Simulation summary

r²SCAN + SOC run on hexagonal copper(I) phosphide, electrons (remark: The undoped crystal's own electrons and holes change the coefficient by 10 μV/K or more up to 10²⁰ per cm³ at 300 K, up to 10²¹ at 600 K and up to 10²¹ at 900 K, and the second set's often at heavier doping and lower temperature too. Those values, of which some even have their sign reversed, hang on the overlap, and on giving electrons and holes the same relaxation time. r2SCAN can close a real gap) finished: Seebeck coefficient at 300 K and a carrier concentration of 1e+18 cm⁻³ = 34 uV/K, Seebeck coefficient at 300 K and a carrier concentration of 1e+19 cm⁻³ = 34 uV/K, Seebeck coefficient at 300 K and a carrier concentration of 1e+20 cm⁻³ = 34 uV/K, Seebeck coefficient at 300 K and a carrier concentration of 1e+21 cm⁻³ = -43 uV/K
r²SCAN + SOC run on antiperovskite Sm3AlC, holes (remark: The undoped crystal's own electrons and holes change the coefficient by 10 μV/K or more up to 10²⁰ per cm³ at 300 K, up to 10²¹ at 600 K and up to 10²¹ at 900 K, and the second set's often at heavier doping and lower temperature too. Those values hang on the overlap, and on giving electrons and holes the same relaxation time. r2SCAN can close a real gap) finished: Seebeck coefficient at 900 K and a carrier concentration of 1e+18 cm⁻³ = 17 uV/K, Seebeck coefficient at 900 K and a carrier concentration of 1e+19 cm⁻³ = 17 uV/K, Seebeck coefficient at 900 K and a carrier concentration of 1e+20 cm⁻³ = 24 uV/K, Seebeck coefficient at 900 K and a carrier concentration of 1e+21 cm⁻³ = 76 uV/K